When a defect pair of a nitrogen vacancy and substitutional beryllium on the boron site in cubic BN (charge +1, spin 1/2, about C3v symmetry, nucleus: N with 4 B at 1.49 to 1.61 Å, 1.49 Å from the atom with the most spin, mean of 3 alike) is calculated with PBEsol on HSE06 geometries, the isotropic part of the nitrogen-14 hyperfine tensor is -0.53 MHz, the nitrogen-14 anisotropic hyperfine parameter (A∥ − a)/2 is 1.18 MHz, the ¹⁴N nuclear quadrupole coupling constant is -0.47 MHz and the integrated spin magnetization in the atom's Voronoi volume is 0.018 electrons.
When a defect pair of substitutional yttrium on the aluminum site and substitutional calcium on the aluminum site in AlN (charge +1, spin 1, about Cs symmetry, nucleus: N with 3 Al at 1.90 to 1.95 Å and 1 Ca at 2.21 Å, with the most spin, mean of 2 alike) is calculated with PBEsol on HSE06 geometries, the isotropic part of the nitrogen-14 hyperfine tensor is 7.75 MHz, the nitrogen-14 anisotropic hyperfine parameter (A∥ − a)/2 is 12.8 MHz, the ¹⁴N nuclear quadrupole coupling constant is 3.28 MHz and the integrated spin magnetization in the atom's Voronoi volume is 0.545 electrons.
We ran r2SCAN on HSE06 geometries on As on N's site next to Mg on Ga's site in wurtzite GaN [P63mc] (charge 0, spin 1/2, about C3v symmetry, nucleus: N with 3 Ga at 1.91 to 1.93 Å and 1 Mg at 2.00 Å, 3.24 Å from the atom with the most spin, mean of 3 alike) (remark: in a test radical the isotropic part was over 25% off the all-electron value) and found that its isotropic part of the nitrogen-14 hyperfine tensor is 8.85 MHz and its nitrogen-14 anisotropic hyperfine parameter (A∥ − a)/2 is 3.73 MHz.